{"formula": "(010) MgCd₂SSe₂ surface", "sg": "Cmc2₁", "case": "10.9 Å film", "xc": "TASK", "computed band-gap energy [eV]": 3.17}
{"formula": "Ti₂NbC", "case": "(100) thin film, about 10 Å thick (on the ordered crystal's own axes), with Cr for the outermost Ti", "xc": "HSE12s", "computed band-gap energy [eV]": 0.00}
{"formula": "Ba2HfS2Se2", "sg": "I4/mmm", "case": "(100) surface, 12.3 Å film", "xc": "PBEsol", "surface energy γ [J m⁻²]": 0.56}
{"formula": "ZrSnPtS₆", "sg": "P3m1", "case": "zirconium-site indium (In_Zr), 1 in 4", "xc": "LDA", "remark": "doubtful: it includes the strain energy of another functional's geometry", "substitution energy [eV]": 4.36}
{"formula": "MgZnSn₂As₄", "sg": "I4̄", "case": "tin-site indium (In_Sn) (site 1 of 2), 1 in 10", "xc": "SevenNet-0 (machine-learned potential)", "substitution energy [eV]": -0.05}
{"formula": "V₅MnRu₆", "sg": "Cmmm", "xc": "WC", "remark": "not the ground state", "electronic density of states near the Fermi level (within about 0.4 eV) [states/eV per atom]": 1.167, "spin polarisation in the vicinity of the Fermi level [%]": 8.55, "maximum site-projected spin moment [Bohr magnetons]": 3.283}
{"formula": "Pt₃SnSeS₇", "sg": "P1", "xc": "HSE06+D3(BJ)", "computed largest energy gap near the Fermi level [eV]": 1.378, "computed energy separation between the highest filled and lowest empty states [eV]": 1.378}
{"formula": "ScZrRuCo", "sg": "P4mm", "xc": "PBEsol", "remark": "doubtful", "maximum site-projected spin moment [Bohr magnetons]": 0.282}
{"formula": "TiCr₂", "sg": "Fd3̄m", "case": "titanium-site antimony (Sb_Ti), 1 in 8", "xc": "PET-OMAD-S (machine-learned potential)", "substitution energy [eV]": 0.60}
{"formula": "silicon phosphide (SiP)", "sg": "R3m", "case": "two-dimensional structure, 2 layers", "xc": "r2SCAN", "EA [eV]": 4.52}
{"formula": "Sr2ZnGeN", "sg": "P21/m", "case": "(010) surface, 7.5 Å film", "xc": "r²SCAN+D3(BJ)-ATM", "work function φ [eV]": 2.92}
{"formula": "Ta2W", "sg": "P-3m1", "case": "(11-20) surface, 9.1 Å film", "xc": "TM", "computed band-gap energy [eV]": 0.00}
{"formula": "Na2ReI6", "sg": "P-31m", "xc": "HSE06", "remark": "not the ground state", "computed band-gap energy [eV]": 2.32}
{"formula": "V₂Ta₃Nb₂C₇", "sg": "R3m", "case": "carbon-site oxygen (O_C) (site 3 of 7), 14.3% O", "xc": "rev-vdW-DF2", "electronic density of states near the Fermi level (within about 0.4 eV) [states/eV per atom]": 0.478}
{"formula": "(112̄0) BaOsF₆ surface", "sg": "R3̄m", "case": "3.8 Å film", "xc": "r²SCAN+rVV10", "magnetic moment [μB per atom]": 0.25}
{"formula": "(110) Ti₅Co₄Cu surface", "sg": "P4/mmm", "case": "8.3 Å film", "xc": "SevenNet-l3i5 (machine-learned potential)", "surface energy γ [J m⁻²]": 1.38}
{"formula": "(100) BaRuIrGe₂ surface", "sg": "I4̄m2", "case": "12.8 Å film", "xc": "PBEsol+DMFT", "maximum dynamically screened moment of a d shell in the paramagnetic state [Bohr magnetons]": 0.182, "largest instantaneous d-electron local moment [Bohr magnetons]": 1.461, "quasiparticle mass renormalisation": 1.085}
{"formula": "PdAuIn2", "sg": "P4/mmm", "case": "(110) surface, 7.0 Å film", "xc": "HSE06", "remark": "doubtful: the k-mesh, or the interpolation on it, may be too coarse", "electronic density of states near the Fermi level (within about 0.2 eV) [states/eV per atom]": 0.299}
{"formula": "Co2PdSi2", "sg": "P4/mbm", "case": "(100) surface, 9.9 Å film", "xc": "r2SCAN", "remark": "doubtful: the cells may be in different spin or electronic states, so their differences needn't come from the stated change", "surface energy γ [J m⁻²]": 2.34}
{"formula": "(112̄0) ZrCuAl surface", "sg": "P6̄m2", "case": "8.4 Å film", "xc": "HSE06", "electronic density of states near the Fermi level (within about 0.4 eV) [states/eV per atom]": 0.640}
{"formula": "Y₂Ni₂Sn", "case": "(010) thin film, about 11 Å thick, with Pd for the outermost Ni", "xc": "HSE06", "electronic density of states near the Fermi level (within about 0.2 eV) [states/eV per atom]": 0.452}
{"formula": "Mg3In2Ge3N8", "sg": "P-4", "case": "Na substituting for Mg (site 1 of 2), 1 in 6", "xc": "PBEsol", "remark": "doubtful", "computed largest energy gap near the Fermi level [eV]": 0.567}
{"formula": "IrCo5Ni", "sg": "I4mm", "case": "(100) surface, 3.8 Å film", "xc": "PBEsol", "mean nearest-neighbour (NN) spacing [Å]": 2.336, "geometric slab thickness excluding atomic radii [Å]": 2.480, "minimum atomic pair distance r_min [Å]": 2.234}
{"formula": "SrIrGaO6", "sg": "P312", "case": "(11-20) surface, 10.3 Å film", "xc": "HSE06", "computed band-gap energy [eV]": 0.83}
{"formula": "Ta₄NbAu", "sg": "Amm2", "xc": "PBEsol", "electronic density of states near the Fermi level (within about 0.4 eV) [states/eV per atom]": 0.874, "energy of mixing ΔE_mix (reference states: Nb₅Au and Ta₅Au, both in space group Cmmm) [meV atom⁻¹]": -7.081}
{"formula": "(101̄0) HfMoSi surface", "sg": "P6̄2m", "case": "12.1 Å film", "xc": "HSE06", "remark": "doubtful: it includes the strain energy of another functional's geometry", "surface energy γ [J m⁻²]": 2.49}
{"formula": "ScTi5Zn7", "sg": "R3m", "xc": "r2SCAN", "remark": "doubtful", "atomic volume [Å³/atom]": 15.7}
{"formula": "Cu2Sb-type MnAlGe", "sg": "P4/nmm", "case": "Sb substituting for Ge, 1 in 8", "xc": "HSE06", "electronic density of states near the Fermi level (within about 0.4 eV) [states/eV per atom]": 0.307, "spin polarisation in the vicinity of the Fermi level [%]": -17.45, "total spin magnetic moment of the cell [Bohr magnetons]": 29.56, "maximum site-projected spin moment [Bohr magnetons]": 3.943}
{"formula": "Pb₂GeBr₆", "sg": "P3̄1m", "xc": "vdW-DF3-opt1", "electron band mass [m_0]": 0.36}
{"formula": "Cd₄ZnS₅", "case": "(010) thin film, about 10 Å thick ({110} on the underlying cubic axes)", "xc": "LDA", "computed band-gap energy [eV]": 1.50}
{"formula": "TiMoC", "sg": "I4₁md", "case": "molybdenum-site tungsten (W_Mo), 1 in 10", "xc": "r²SCAN+D3(BJ)-ATM", "electronic density of states near the Fermi level (within about 0.4 eV) [states/eV per atom]": 0.609}
{"formula": "(001) Ta₅W₆Mo surface", "sg": "Immm", "case": "20.3 Å film", "xc": "r2SCAN", "computed band-gap energy [eV]": 0.00}